Simulation summary

[mTASK] AuSrSbTe3 [P2_1/m]: calculated smallest direct gap = 0.896 eV
[DFT (PBEsol)] Zn2Fe [Cmcm], (001) face, 12.6 Å slab: net magnetic moment = 0.75 μB/atom
[HISS] YMg3Ca2 [P4/mmm], (110) face, 5.4 Å slab (remark: doubtful): density of states within about 0.2 eV of the Fermi level = 0.714 states/eV per atom
[DFT-LDA] α-germanium nitride, copper replacing germanium (site 2 of 2), sublattice concentration 1/12 (remark: doubtful: the moment doesn't fit the electron count, so bands are partly filled on this k-mesh): calculated widest gap near the Fermi level = 1.641 eV, calculated gap between filled and empty levels = 0.000 eV